First-principles data

| Formula | Space group | System | Functional | Remark | Result |
|---|---|---|---|---|---|
| NbFe8Al3 | P3m1 | neutral Nb on the Al site (next to 3 Al, 12 Fe and 1 Nb), 36 atoms/cell | DFT (r2SCAN) | - | density of states within about 0.4 eV of the Fermi energy 0.653 states/eV per atom; near-EF spin polarization -11.26 %; total magnetic moment per cell 49.29 μB; highest spin magnetic moment among all atomic sites 2.445 μB |
| ScPd7Ge2 | I4/mmm | (100) face, 8.0 Å slab | DFT (r2SCAN) | - | calculated energy band gap 0.0 eV |
| ordered RbCl0.2I0.8 | Immm | (010) face, 10.8 Å slab | DFT (r2SCAN) | - | electron affinity 1.2 eV |
| TeI4 (tellurium tetraiodide) | P-1 | Cl-on-I substitution (1-fold site), substituted fraction x = 1/24 | HSE06+D3(BJ) | - | substitution energy -0.1 eV |
| Ta4NbW | P4/mmm | (110) face, 4.6 Å slab | hybrid DFT (HSE06) | - | workfunction 4.7 eV |
| Mg2Pd3Si | R-3m | Al-on-Si substitution, substituted fraction x = 1/4 | r2SCAN+SOC | doubtful: it includes the strain energy of another functional's geometry | substitution energy 0.0 eV |
| Ag2V2TiS6 | C2/m | - | DFT (r2SCAN) | - | smallest interatomic separation 2.274 Å |
| Nb4SnC2P | P-6m2 | (11-20) surface, 4.9 Å film | DFT-PBEsol | - | density of states within about 0.2 eV of the Fermi energy 0.631 states/eV per atom |
| K4InBr2Cl3 | C2/m | - | hybrid DFT (HSE06) | - | average volume per atom 34 Å³ per atom |
| ScZn2Ga2 | I4/mmm | (100) surface, 7.8 Å film | WC | doubtful | density of states within about 0.2 eV of the Fermi energy 0.663 states/eV per atom |
| Hf3Ru2Ni | P4/mmm | - | DFT-PBEsol | without LO-TO splitting | maximum zone-center phonon frequency (no LO-TO splitting) 200 cm-1 |
| HfTiPt2Se8 | C2 | neutral Ti on the Pt site (site 1 of 2), 36 atoms/cell | HSE06+D3(BJ) | - | calculated maximum bandgap in the neighbourhood of the Fermi energy 1.058 eV; calculated ε(lowest unoccupied) − ε(highest occupied) 1.058 eV |